Calculated properties

brookite titania (under biaxial strain of +1% in the (001) plane) was studied in DFT-HSE06, where its theoretical minimum vertical band gap equals 3.862 eV. In the lab, unstrained TiO2 (brookite, Pbca) shows a band gap of 3.2 eV (direct).
Within DFT-PBEsol, Cu5Mg3 (space group C222) (under uniaxial strain of +1% in the [001] direction) is found to have a longest Mg–X distance (X = first-shell neighbor) of 2.801 Å and a strain averaged over the two transverse directions of -0.339 %.
PbLaAlO4 (space group I4mm) was studied in DFT-PBEsol, where its CBM effective mass equals 0.53 m_e.
Within DFT (LDA), InZr2B (space group P63/mmc) (shear strain of +3% between the [11-20] and [1-100] directions) is found to have a theoretical band-gap energy of 0.00 eV.
Within MACE-MPA-0+D3(BJ) (machine-learned potential), ZnHgCdTe3 (space group Cm) is found to have an isotropic shear modulus μ (Hill approximation) of 14.23 GPa, a VRH-averaged elastic modulus E of 38.55 GPa, a Voigt-Reuss-Hill Poisson ratio ν_VRH of 0.355, a v_L (polycrystal) of 3.137 km/s, a polycrystalline transverse sound velocity of 1.489 km/s and a Debye temperature from elastic constants of 155.8 K.
Within DFT-PBE, W3Mo5N8 (space group Cm) (+3% biaxial strain in the (001) plane) is found to have a DOS within ~0.4 eV of E_F of 0.367 states/eV per atom, a strain energy of 25.96 meV atom⁻¹ and an average in-plane stress (tensile positive) of 12.82 GPa.
Within DFT-PBE, a 2D form of molybdenum ditelluride (MoTe2) (uniaxially strained in-plane by +1.5%, normal to a shortest lattice vector) is found to have a lateral strain ε_lat (in-plane) of -1.212 %.
Within DFT-PBEsol, Tl2SnCl6 (space group Fm-3m) is found to have a theoretical band-gap energy of 2.28 eV.
Within DFT-PBEsol, ZrSi3O8 (space group P-4m2) (under biaxial strain of +3% in the (001) plane) is found to have an average volume per atom of 20.3 A^3/atom.
Within DFT-PBEsol, ordered GaP0.4As0.6 (space group Cm) (under uniaxial strain of +4.5% in the [100] direction) is found to have an a-axis lattice constant of 13.64 Å, a b-axis lattice constant of 3.923 Å, a unit-cell parameter c of 9.708 Å, a volumetric mass density of 4.752 g/cm3, an average nearest-neighbor distance ⟨d_NN⟩ of 2.406 Å and a distance from phosphorus to the closest atom in its first coordination shell of 2.375 Å.
NbWS2Se2 (space group P-6m2) (+3% uniaxial strain along [11-20]) was studied in PBE+D3(BJ), where its theoretical band-gap energy equals 0.00 eV.
Ti2NF2Cl (space group Pmmm) (under uniaxial strain of -1% in the [010] direction) was studied in PET-OMAD-S (machine-learned potential), where its average volume per atom equals 13.1 A^3/atom.
Within vdW-DF-C09, Al2GaBN4 (space group Pmm2) is found to have a directionally averaged hole effective mass (harmonic mean) of 2.193 m_e.
CrRuCl3Br3 (space group R3) was studied in r²SCAN+rVV10, where its net spin moment equals 0.25 Bohr magnetons per atom.
Within RPBE, Mn2IrBa3O9 (space group R3m) ((0001) plane strained biaxially by -4.5%, remaining dimensions unchanged) (remark: doubtful) is found to have a DOS within ~0.4 eV of E_F of 0.300 states/eV per atom and a spin polarisation in the vicinity of the Fermi level of -34.17 %.
Within DFT-PBE, ZrPtSi (space group F-43m) (on the lattice of TiPtSi) is found to have a compression modulus of 247 GPa.
Within DFT-PBEsol, AlGa2NAs2 (space group I-4m2) is found to have an elastic modulus C44 of 54.74 GPa, a Voigt-Reuss-Hill Poisson ratio ν_VRH of 0.282, a Vickers hardness predicted by an empirical model of 6.965 GPa, a v_L (polycrystal) of 5.534 km/s, a polycrystalline transverse sound velocity of 3.048 km/s and a Debye temperature from elastic constants of 383.0 K.
Within HSE06@PBE, B6N5P (space group Cm) (-2% biaxial strain in the (010) plane) is found to have a theoretical minimum vertical band gap of 3.269 eV.
Within rVV10, GaZn2K (space group F-43m) is found to have a DOS within ~0.2 eV of E_F of 0.487 states/eV per atom and an average band velocity magnitude at E_F of 7.541 10⁵ m/s.
Within DFT-PBE, Zn2Hg2SeTe3 (space group R3m) is found to have a formation energy of -0.31 eV per atom.
Within DFT-PBE, L21 AlFe2Nb (remark: without LO-TO splitting) is found to have a highest phonon wavenumber at q = 0 (without LO–TO splitting) of 333 cm^-1.
barium nonahydridorhenate (BaReH9) (space group P63/mmc) (lattice fixed to that of SrReH9) was studied in HSE06@PBE, where its theoretical minimum vertical band gap equals 4.743 eV.
Al2AgNiBe2 (space group Pm) (at 12 GPa) was studied in DFT-PBE, where its volumetric mass density equals 5.436 g/cm3, its average nearest-neighbor distance ⟨d_NN⟩ equals 2.220 Å and its average nearest-neighbor distance at the 9-coordinate Ag site equals 2.590 Å.
InGa3Se3S (space group P3m1) was studied in HSE06@PBE, where its theoretical minimum vertical band gap equals 1.415 eV.